Simulation summary

PtSnSb (Pmn2₁) was studied in HSE12s, where its theoretical E_g equals 0.00 eV.

Within GW (G0W0 from r2SCAN), BaVAsO₆ (P312) is found to have a theoretical E_g of 3.19 eV.

2H delafossite CuAlO₂ was studied in WC, where its theoretical E_g equals 1.91 eV.

Within HSE12s, 8H-SiC (biaxially strained by +0.5% in the (0001) plane) is found to have a theoretical E_g of 2.66 eV. In the lab, unstrained SiC (8H, P63mc) shows a band gap of 2.86 eV (indirect, exciton gap).

ScGa2N3 (Imm2) (on the lattice of ScIn2N3) was studied in DSH, where its theoretical E_g equals 2.61 eV.

Within SCAN, monoclinic HfO₂ (P2₁/c) is found to have a theoretical E_g of 4.51 eV. In the lab, it shows a band gap of 5.8 eV (monoclinic).

Cd2Hg2SeSTe2 (Pm) was studied in HSE06, where its theoretical E_g equals 0.55 eV.

B3 BeTe was studied in rSCAN, where its theoretical E_g equals 2.34 eV. As measured, BeTe (F-43m) has a band gap of 2.8 eV (indirect).

Within B3PW91, GaIn3As3Sb (P3m1) (remark: doubtful: the run may have ended in a false, metastable or unconverged electronic or spin state) is found to have a theoretical E_g of 0.47 eV.

Within LDA, Cr2Ta2C3 (C2/m) (+3% biaxial strain in the (010) plane) is found to have a theoretical E_g of 0.00 eV.

Al4AsS3 (I4/mmm) (+1.2% uniaxial strain along [001]) was studied in HSE06, where its theoretical E_g equals 0.00 eV.

RbCrF₆ (R3̄) (biaxially strained by -1.2% in the (0001) plane) was studied in HSE06, where its theoretical E_g equals 2.92 eV.